First-principles data

With r2SCAN meta-GGA, we obtain for monoclinic HfTiSiGe (P2₁/m) a lattice parameter a of 5.179 Å, a unit-cell parameter b of 3.694 Å, a lattice parameter c of 7.338 Å, a density of 8.257 g/cm³, a mean distance to the closest neighbouring atom of 2.565 Å and a β (conventional cell) of 110.4 °.

With TASK, we obtain for hexagonal K₂HfH₆ (P-62m) a hole eff. mass (directional harmonic avg.) of 2.535 m0.